Simulation summary

According to r2SCAN + transition-state theory with a kT/h prefactor, a Ga dangling bond (backed by three N) near the interface of SiO2 on the polar faces of GaN (0.7 Å into the GaN from interface 1, the Ga face, (0001), of GaN against SiO2, total charge 0, reaction: among the atoms of Ga-Cl + H2O, a step that breaks Ga-O, Ga-O and Ga-Cl and forms Ga-Cl, Ga-O and Ga-O) (remark: one path at one site in one model; a more direct path may be much lower; not checked against measurements) has a log10 of the forward rate per second at 125 °C of -3.9, a log10 of the forward rate per second at 400 °C of 3.2, a log10 of the reverse rate in s⁻¹ at 125 °C of -8.6 and a log10 of the reverse rate in s⁻¹ at 400 °C of 0.4.